Computed values

HSE gives a (001) slab of V4W5 in C2/m (13.0 Å thick) a work function φ of 3.44 eV. r²SCAN predicts that a (010) slab of Cu2Zn3 in Fdd2 (9.2 Å thick) has a work function φ of 4.46 eV. LDA predicts that the (10-10) surface of BaSr2Ag6 in P6/mmm (14.2 Å film) has a work function φ of 3.18 eV. GGA-PBEsol gives a (010) slab of Hf2N in Pnnm (13.6 Å thick) a work function φ of 3.60 eV.